DFT results

crystal; space group; case; functional; result
CaAl₂Te₄; I422, No. 97; -; GGA-PBEsol; atomic volume 30.2 Å³ per atom
ZrRuFeSn; P4/nmm, No. 129; -; r2SCAN meta-GGA; atomic volume 15.8 Å³ per atom
Mg₂Pt₄AlGa₃; C2, No. 5; -; r2SCAN meta-GGA; "mass per unit volume 10.61 g/cm³; average nearest-neighbour interatomic distance 2.581 Å; unit-cell parameter a 8.104 Å; unit-cell parameter b 19.18 Å; c 5.899 Å; conventional unit cell angle β 133.4 °"
C₁₈H₁₀Cl₂O₂Te₂; P2₁/c, No. 14; -; r²SCAN+D4; atomic volume 12.3 Å³ per atom
AsAl₃N₃Sb; Cm, No. 8; keeping the InAl₃N₃Sb lattice; AM05; D(E) averaged from about 0.2 eV below to about 0.2 eV above EF 0.115 states/eV per atom
MgZnSeTe; R3m, No. 160; -; r2SCAN meta-GGA; atomic volume 27.7 Å³ per atom
Zr₄NiIn; P4/mcc, No. 124; under an applied pressure of 6 GPa; LAK; atomic volume 20.8 Å³ per atom
BaHg₂P₂; P3̄m1, No. 164; keeping the RaHg₂P₂ lattice; GGA-PBEsol; D(E) averaged from about 0.2 eV below to about 0.2 eV above EF 0.064 states/eV per atom